Crystal & System & Functional & Remark & Modulus of the in-plane polar displacement u$_{IP}$ (cations relative to anions, slab centre) [angstrom] & out-of-plane polar displacement of cations relative to anions at the film centre (magnitude) [angstrom] \\
\hline
freestanding Hf$_{0.5}$Zr$_{0.5}$O$_{2}$ membrane with (100) faces and 8 cation layers, derived from the tetragonal P42/nmc polymorph & orientation referred to a 3.6 Å × 3.6 Å × 5.2 Å cell, cation planes alternately Hf and Zr, 3 surface O per 37 Å² on each face replaced with 2 F apiece & r2SCAN+rVV10 & not checked against measurements; it may have no barrier to the lower form; only metastable & 0.059 & 0.033 \\
freestanding HfO$_{2}$ membrane with (112) faces and 8 cation layers, derived from the tetragonal P42/nmc polymorph & O exchanged for NH on both surfaces at 3 per 36 Å² each, indexed to lattice parameters 3.6, 3.6 and 5.2 Å & r2SCAN+rVV10 & not checked against measurements & 0.086 & 0.000 \\
a free-standing (100) film of 8 cation layers cut from tetragonal (P42/nmc) ZrO2 & indexed on a 3.6 × 3.6 × 5.2 Å cell, with 3 HF taken up on each face per 37 Å² cell & r2SCAN+rVV10 & not checked against measurements; it may have no barrier to the lower form; only metastable & 0.078 & 0.021 \\